Simulation summary

Crystal; Symmetry; System; Theory; Remark; Result
AuSnSb2; I-42d; (110) surface, 9.0 Å film; r2SCAN; doubtful: the gap is so narrow that the bands may be crossed or inverted; theoretical smallest direct gap 0.025 eV
CdHgZn6Se8; Cm; -; r2SCAN; -; hole mass (harmonic mean over directions) 0.337 m_e